Simulation summary

Formula	Space group	System	Functional	net magnetization [Bohr magnetons per atom]
V2CdP4O14	P-1	-	PBE0	0.19
VAsCl	Amm2	-0.8% uniaxial strain parallel to [001]	PBE+D3(BJ)	0.00